According to scalar-relativistic ωB97M-V, an isolated He⁰–Cd⁰ atom pair (collision treated classically, repulsive wall only, lowest state found, as a function of relative translational energy) (remark: not checked against measurements) has a momentum-transport cross section for collisions at 100 eV of 1.68 Å², a momentum-transport cross section for collisions at 300 eV of 0.831 Å², a momentum-transport cross section for collisions at 1000 eV of 0.347 Å² and a momentum-transport cross section for collisions at 3000 eV of 0.127 Å². According to HSE06, substitutional Mg on the Ge site (Mg$_{Ge}$) in tetragonal germanium dioxide has an emission bandwidth at 300 K for electron capture by a center of charge -1 of 0.74 eV. According to r2SCAN, an O atom (of a hydroxyl; neighbours In at 2.29 Å (which has 6 O), In at 2.32 Å (5 O), In at 2.37 Å (4 O); H at 0.977 Å; 0.98 Å from the defect) at interstitial H (charge -1; as a hydroxyl; nearest metals In at 2.7 Å, In at 2.8 Å, In at 2.8 Å, Ga at 2.9 Å and Zn at 3.3 Å) in amorphous indium gallium zinc oxide with an atomic ratio of In:Ga:Zn = 3:1:2 (remark: not checked against measurements; a learned potential made the glass; it may ionize in a larger cell; metals trap two of the electrons, and in HSE06 such forms are almost never as stable as charge +1; without the cell's charged background, about 0.2 eV higher per unit of positive charge; with the core hole its sign may differ) has an initial-state O 1s core-level binding energy shift relative to the O average in the defect-free film of 1.02 eV and a defect-induced initial-state shift in the O 1s binding energy of the same atom of 1.46 eV. According to LAK on r²SCAN geometries, a Ga atom (neighbours O at 1.81, 1.88 and 1.90 Å; nearest metal Zn at 2.92 Å; 1.73 Å from the defect) with the most spin in its sphere at an O vacancy (charge +1; the missing O was bonded to 2 Ga and 1 Zn; nearest metals Ga at 1.7 Å, Ga at 1.8 Å, Zn at 2.0 Å, Ga at 2.7 Å and Zn at 3.4 Å) in amorphous indium gallium zinc oxide with an atomic ratio of In:Ga:Zn = 1:3:2 (remark: not checked against measurements; a learned potential made the glass; the isotropic part lacks core polarization; this form is never the stable one in HSE06) has an isotropic component of the ⁶⁹Ga hyperfine coupling tensor of 1663 MHz, a smallest-magnitude principal value of the ⁶⁹Ga hyperfine tensor of 1590 MHz, a ⁶⁹Ga hyperfine principal value (intermediate in magnitude) of 1592 MHz and a ⁶⁹Ga HFC tensor principal value of greatest magnitude of 1808 MHz. At the harmonic transition-state theory on RPBE//rev-vdW-DF2 level, the CH$_3$C(CH$_2$)O* + O* → CH$_3$C(CH)O* + OH* step on the (110) surface of Mo shows a log10 of the forward rate constant in s⁻¹ at 200 °C, per site at unit coverages of -1.1, a log10 of the forward rate constant in s⁻¹ at 300 °C, per site at unit coverages of 1.4, a log10 of the forward rate constant in s⁻¹ at 400 °C, per site at unit coverages of 3.1 and a base-10 logarithm of the per-site reverse rate constant in s⁻¹ at 300 °C and unit coverages of 7.3. According to optB88-vdW//rev-vdW-DF2, the dissociation of SiIOC(CH$_3$)(CHC(CH$_3$)(O))* into SiOC(CH$_3$)(CHC(CH$_3$)(O))* and I* on Si-terminated PtSi(011) (lattice parameters b < a < c) (remark: not checked against measurements) has a ΔE$_r$ (each adsorbed species calculated separately) of 0.00 eV. At the HSE06-D3(BJ)//r²SCAN+rVV10 level, the reaction O-H* + HfCp(NMe2)3 → O-Hf(C5H5)(NMe2)2* + HNMe2 (HfCp(NMe2)3 = (cyclopentadienyl)tris(dimethylamido)hafnium) at a full inhibitor layer of 1,2,4-triazole (bound by triazole + OH* → C2H2N3* + H2O; 3.4 per nm²), less one molecule per cell, on amorphous SiO$_2$ film surface with an areal OH density of 4.1/nm² (simulation cell cross-section 1.45 nm²) (remark: not checked against measurements; one patch of a glass that a learned potential made; the slab has a lower form) shows a ΔE$_r$ for forming the adsorbed products from the non-interacting reactants of -1.65 eV and a ΔE$_{rxn}$ (separated reactants → separated products) of -0.80 eV. At the B3LYP-D4/C-PCM level, the 1st intermediate of aq. Mo-O cleavage by HCl (MoO$_2$(OH)-OMoO$_2$OH, cluster model for MoO$_3$) (3 further explicit waters, etchant at 1 mol/L, its parts already together, a path on which the metal first binds the new group; at this point: with the bond whole and a new group other than water on the metal) shows a distance between the central Mo and the leaving O of 1.944 angstrom, a Mo-Cl bond length (entering group) of 2.400 angstrom and an angle subtended at the central atom by the added group and the leaving group of 155 deg. At the HSE06 level, P on O's site in HfO2 (Pca21) (on the 4a site with 3 Hf + 1 O neighbours at a mean 2.21 Å) (remark: the host's gap may be too narrow; not checked against measurements) shows a (+3/+1) charge transition level above the VBM of 2.83 eV, a (+3/+1) charge transition level below the CBM of 3.24 eV, a (+1/-1) charge transition level above the VBM of 3.32 eV and a (+1/-1) charge transition level below the CBM of 2.75 eV. At the DD-RSH-CAM level, substitutional Y on the Si site (Y$_{Si}$) in β-silicon nitride (P6$_3$/m) (remark: this charge state isn't settled) shows a nearest-neighbour distance d$_{NN}$ of Y (neighbour: N), charge -1 of 2.10 angstrom and an Y displacement from the ideal lattice site, charge state -1 of 0.18 angstrom. According to LDA on r²SCAN+rVV10 geometries, a freestanding Hf$_{0.5}$Zr$_{0.5}$O$_2$ membrane with (101) faces and 8 cation layers, derived from the polar oIII polymorph (Pca2_1) (bare slab strained biaxially to +1.5%, with c as the polar axis and Hf planes alternating with Zr planes) (remark: not checked against measurements) has an E$_{bulk}$(parent crystal, same strain) − E$_{bulk}$(monoclinic P21/c, unstrained) of 79.1 meV per cation. According to HSE06 on r²SCAN geometries, a Ga atom (neighbours O at 1.81, 1.85, 1.88 and 1.88 Å; nearest metal Ga at 3.01 Å; 4.17 Å from the defect) at an O vacancy (charge +1; the missing O was bonded to 2 Ga and 1 Zn; nearest metals Ga at 1.5 Å, Zn at 2.3 Å, Ga at 2.4 Å, Ga at 3.0 Å and Ga at 3.1 Å) in amorphous ternary oxide containing gallium and zinc in a mole ratio of 2 to 1 (remark: a learned potential made the glass; this form is never the stable one in HSE06) has a s-projected atomic spin population (PAW sphere) of 0.002 electrons, a p-projected spin density integrated over the atomic PAW sphere of 0.003 electrons and a d-orbital spin population in the atom's PAW sphere of 0.001 electrons. At the HSE06 level, substitutional Au on the Zn site (Au$_{Zn}$) in inverse spinel zinc orthostannate (P4$_1$22) (4c Wyckoff site, 4 O neighbors, mean distance 1.99 Å) shows a nearest-neighbour distance d$_{NN}$ of Au (neighbour: O), charge -1 of 1.99 angstrom and an Au displacement from the ideal lattice site, charge state -1 of 0.74 angstrom. At the r²SCAN+rVV10 level, polar orthorhombic (Pca21) HfO$_2$ with Ca on 3.12% of the cation sites and compensating vacancies on 1.56% of the O sites ((111)-oriented film, ε = +2% (biaxial), one Hf$_{31}$CaO$_{63}$ special quasirandom structure, monodomain, x1 along the long cell axis, x3 along P referenced to fluorite) (remark: not checked against measurements) shows a piezoelectric tensor element e33 of -1.25 C/m², a piezoelectric tensor element e31 of -2.08 C/m², a piezoelectric tensor element e32 of -1.58 C/m², a piezoelectric tensor element e15 of -0.37 C/m² and a piezoelectric tensor element e24 of 0.59 C/m². At the PBE0-D3(BJ)/SMD//B3LYP-D4 level, the aqueous cleavage of the Si-Si bond of SiH3-SiH3 (a cluster model of silicon) by F⁻ with NH4⁺ (3 further explicit waters, etchant at 1 mol/L, its parts already together, a second alternative to the lowest path found, associative path) (remark: this method missed its lab check) shows an effective activation Gibbs energy at 25 °C (maximum rise above the lowest preceding minimum, reactants included) of 105.1 kJ mol⁻¹. At the ωB97M-V/SMD//B3LYP-D4 level, the second transition state in the aqueous cleavage of the Al-O bond of Al(OH)2(H2O)-OSi(OH)3 (a cluster model of a silicate of Al) by HF with H3O⁺ (3 further explicit waters, etchant at 1 mol/L, its parts already together, a path on which the metal first binds the new group; at this point: 2 H transfers) shows a Wiberg index of the scissile Al–O bond to the leaving group of 0.39, an IAO partial charge of the central Al of 1.49 e and an IAO charge on the leaving O of -0.95 e.